Formula, Space group, Case, Functional, Remark, Result
Mo1 Ni3 Pt4, C2/m, -, vdW-DF-cx, doubtful, near-E_F spin polarization -10.92 %
Zr4V3N7, R3m, "S substituting for N (site 7 of 7), 4.76% S", r2SCAN+rVV10, "doubtful: the run may have ended in a false, metastable or unconverged electronic or spin state", near-E_F spin polarization 41.02 %
Fe1 Mn4 Ni4 Pt1, -, "(110) slab, about 9 Å thick (on the ordered crystal's own axes), with Pd for the outermost Mn", r²SCAN, doubtful, near-E_F spin polarization -29.99 %
NiAs-type TiSe, -, "Cr incorporated on the Ti sublattice, 1 in 18", r²SCAN, -, near-E_F spin polarization 2.69 %; maximum atom-resolved spin moment 3.789 Bohr magnetons
Cu1 Ni1 Sb2 Sr2, P-6m2, "Co incorporated on the Ni sublattice, 1 in 4", GGA-PBEsol, -, near-E_F spin polarization -20.95 %; total spin magnetic moment of the cell 1.36 Bohr magnetons; maximum atom-resolved spin moment 1.161 Bohr magnetons
Al6 Co3 Pt1 Rh2, Amm2, -, HISS, doubtful, near-E_F spin polarization 17.42 %
Ba1 F1 Mn1 P1, P4/nmm, -, GGA-PBEsol, "doubtful: the average over energy may be far from the value at the Fermi level itself, and can even change the other way", near-E_F spin polarization -60.32 %
Hf4ZrCo5, P4/mmm, "(110) surface, 8.8 Å film", HSE, -, near-E_F spin polarization 8.17 %